Computed values

r2SCAN meta-GGA predicts that the (10-11) facet of AuSiTh in P-6m2 has a surface energy of 1.25 J/m2.

r2SCAN+rVV10 predicts that PbP2O7 in R-3 has a formation energy of -1.97 eV/atom.

r2SCAN meta-GGA predicts that F5KTe in P4/nmm has an energy above competing phases of 6 meV/atom.

r2SCAN+rVV10 predicts that the (10-12) facet of Th3Yb2 in P-3m1 has a surface energy of 1.09 J/m2.

r2SCAN meta-GGA predicts that the (110) surface of La2NiRu in Pm-3m (no spin) has a surface energy of 0.85 J/m2.

r2SCAN+rVV10 gives the (0001) facet of CsCu4KSi2 in P63/mmc a surface energy of 0.43 J/m2.

PBEsol predicts that Si: silicon with 1 C, 1 F and 1 H added, and 2 Si removed, structure 46ac19 has an energy from the start of -0.74 eV.

learned potential, on a structure that it relaxed and DFT didn't predicts that the (111) facet of tetragonal AsCuMn has an adsorption energy of H by a learned potential, which relaxed the structure of -0.42 eV, an adsorption energy of CH3 by a learned potential, which relaxed the structure of 0.67 eV and an adsorption energy of H less that of CH3 by a learned potential, which relaxed the structure of -1.09 eV.